First-principles data

amorphous ternary oxide containing indium and gallium in a mole ratio of 1 to 1, In atom (bonded to 4 O and 2 H; to 5 O without the defect; 1.94 Å from the defect) at an O vacancy holding two H (charge 0; as two H on metals; the missing O was bonded to 3 In and 1 Ga; nearest metals In at 1.9 Å, In at 2.1 Å, Ga at 2.4 Å, In at 2.5 Å and In at 3.9 Å)
functional: r²SCAN
remark: such values missed their lab check, which had only other elements; a learned potential made the glass
C_Q(¹¹⁵In): -240 MHz
ηQ: 0.72

a bilayer of GaSe-type GaInS2 (S-Ga-In-S from the bottom) on GaSe sliding from AbbA BaaB to AbbA CbbC stacking, sites lettered from the bottom, anions in capitals, strained to a common lattice
functional: rev-vdW-DF2
remark: not checked against measurements; sensitive to the choice of valence shells
interlayer binding energy (in AbbA CbbC stacking): 15.70 meV/Å²
barrier to interlayer sliding starting from AbbA CbbC stacking: 17.44 meV per unit cell
sliding barrier per area (out of AbbA CbbC stacking): 1.425 meV/Å²
sliding barrier out of AbbA BaaB stacking: 13.14 meV per unit cell
peak interlayer shear stress (out of AbbA CbbC stacking): 330 MPa

cubic ZnS (F-43m) with Ga/(Ga+Zn) = 1.56% (4.0×10²⁰ cm⁻³), periodic array of neutral dopants, at the undoped r2SCAN lattice, no spin-orbit coupling
functional: LAK on r²SCAN geometries
remark: not checked against measurements; one dopant per cell can't show mixed charge states
number of free carriers per dopant atom in the host bands: 0.00

monoclinic zirconia (P2₁/c), Sc_Zr-Ta_Zr complex, charge 0, atom: Sc with 7 O at 2.06 to 2.39 Å, part of the defect
functional: HSE06 ΔSCF on r²SCAN geometries
remark: such values missed their lab check, which had only other elements
Sc 2p XPS chemical shift vs. Sc on the Zr site (q = -1): 0.26 eV

breaking of the Si-O bond in a cluster model of SiO₂, Si(OH)₂F-OSiH₃, on reaction with HF₂⁻ in the aqueous phase, 2 further explicit waters, etchant at 1 mol/L, an alternative to the lowest path found, associative path
functional: PBE0-D3(BJ)/SMD//B3LYP-D4
remark: this method missed its lab check
Gibbs free energy of activation ΔG‡ at 25 °C for the greatest climb from the reactants or any previously reached minimum: 38.6 kJ mol⁻¹

organosilicate glass (SiCOH) with CH2 as a quarter of its bridges (modelled as Si32C16O48H32), reaction Si-C + H2S → Si-SH + H-C of one molecule with one Si-C bond, at one 1.86 Å bond picked as typical, with the attacked Si bonded to 2 O and 2 C, and the leaving C to 2 H and 2 Si at angles of 107°, 110° and 115° to the bond
functional: transition-state theory on r²SCAN+rVV10
remark: not checked against measurements; the glass is a bond-switching model; may be several orders of magnitude too high; no tunnelling or back reaction
log10 of the rate constant in s⁻¹ from the pre-reaction complex at 25 °C: -38.6
log10 of the number of reactions per bond per second at 25 °C when equilibrated with the gas at 1 bar: -38.8

germanium telluride (R3m), polar rhombohedral structure, in shear on (11-20) along [-1101], other stresses relaxed
functional: r²SCAN
remark: the structure may change to another form before the highest stress
ρv² of the slowest elastic wave under 10.5% shear strain: 1.1 GPa

ordered ZnSe₀.₂₅S₀.₇₅ (P4̄3m), point defect Ge_S, an ordered alloy
functional: DD-RSH-CAM
ε(+4/+1) − Ev: 1.01 eV
Ec − ε(+4/+1): 2.69 eV
ε(+1/0) − Ev: 1.31 eV
Ec − ε(+1/0): 2.39 eV
ε(0/-1) − Ev: 2.34 eV
Ec − ε(0/-1): 1.36 eV